Calculated properties

| compound | space group | functional | bulk modulus B0 [GPa] |
|---|---|---|---|
| BiAl₂O₃F₃ | P31m | r2SCAN+rVV10 | 80 |
| CrC₁₆S₇F₄₈ | P1 | r2SCAN+rVV10 | 12 |